First-principles data

compound, system, theory, remark, IR intensity per cell with the field normal to the surface [km/mol]
α-cristobalite SiO2(101) with a surface OCH3 density of 4.9 nm⁻², "band of the O-C stretch of CH3 bonded to O (mixed with the Si-O stretch of O bonded to C and Si; skeletal bend at Si bonded to four O; 8 modes per cell), lateral cell size 1.6 nm²", r²SCAN+rVV10, not checked against measurements, 560
pristine Si(001)(2×1), "band of the rock of AsH2 bonded to Ge (one mode per cell) at the reacting site after the step AsH3(g) → AsH2* + H* (at neighbouring atoms of two dimers in one row (bare Ge and bare Ge)), lateral cell size 2.4 nm²", r²SCAN+rVV10, "not checked against measurements; this method's intensities are noisy on Si and Ge, and weak ones by twofold or more; the product may have lower forms", 1.2